Computed values

Within HSE06, Tc_Al in alpha-Al2O3 in R-3c, rhombohedral (charge +3, spin 1/2, about C1 symmetry, nucleus: Al with 6 O at 1.84 to 1.95 Å, 3.35 Å from the atom with the most spin) (remark: the isotropic part lacks core polarization) is found to have an a_iso(²⁷Al) of 8.09 MHz and a ²⁷Al anisotropic hyperfine constant b (A∥ = a + 2b) of 1.53 MHz.